Computed values

We ran r²SCAN, for the best-conducting or the mean polarisation on HfNb5C6 (C2/m) (remark: above a zero of ε1 at 2.16 eV that is too damped to count) and found that its lowest plasmon resonance energy (max-conductivity or avg. polarization) is 18.02 eV.

We ran r²SCAN, for the best-conducting or the mean polarisation on Zr3Zn2O (P4132) (remark: above a zero of ε1 at 0.81 eV that is too damped to count) and found that its lowest plasmon resonance energy (max-conductivity or avg. polarization) is 15.01 eV.